Calculated properties

When Zr₂VN₃ (Immm, no. 71) (+0.5% [100] uniaxial strain) is calculated with SevenNet-0 (machine-learned potential), the strain energy is 0.200 meV/atom and the uniaxial stress (tension positive) is 1.160 GPa.
We ran DFT (PBEsol) on PdGaBr₆ (P1̄, no. 2) and found that its V/N is 25.2 Å³/atom.
When MgZn5Se2Te4 (P3m1) (+2.4% biaxial strain in the (0001) plane) is calculated with HSE06 hybrid DFT, the relative change in the (0001) interplanar spacing is -1.353 %.
When L10 PtMn (under biaxial strain of +1% in the (100) plane) is calculated with HSE03, the net magnetization is 0.00 μ_B/atom.
We ran PBEsol+D3(BJ) on K₂AuAgTe₂ (C2/m, no. 12) and found that its V/N is 33.0 Å³/atom.
When PtTl2F6 (P-3m1) (+3% uniaxial strain along [1-100], other dimensions held) is calculated with HSE06 hybrid DFT, the optical absorption threshold at 10 per micron is 4.172 eV, the R(589 nm) is 9.127 %, the 589 nm refractive index is 1.866, the 589 nm extinction coefficient is 0.000, the 193 nm refractive index is 2.159 and the 193 nm extinction coefficient is 0.067.
We ran DFT (PBEsol) on Pd₃In₄ (C2/m, no. 12) and found that its density of electronic states g(E) within roughly 0.2 eV on either side of the Fermi level is 0.411 states/eV per atom.
We ran r²SCAN+SOC on PbCd₂SeTe₂ (P3m1, no. 156) (under an applied pressure of 1 GPa) and found that its V/N is 35.5 Å³/atom.
We ran r2SCAN meta-GGA on CsAu2PO4 (I-42m) (remark: doubtful: the gap is so narrow that the bands may be crossed or inverted) and found that its calculated E_g^dir is 0.763 eV.
When Ga₃Al₄BN₈ (P3m1, no. 156) is calculated with rMS-RPBEl, the conduction-band effective mass is 0.32 m_0.
When MgCd₆Te₇ (R3m, no. 160) is calculated with HSE06 hybrid DFT, the calculated E_g^dir is 1.676 eV.
We ran TASK on Pd₅SnPb (P4/mmm, no. 123) and found that its calculated band-gap energy is 0.00 eV.